DFT results

evGW0@r2SCAN gives Cd2BiAsO6 (space group Cmc2_1, no. 36) a calculated maximum gap around the Fermi energy of 4.043 eV and a calculated E_LUMO − E_HOMO of 4.043 eV.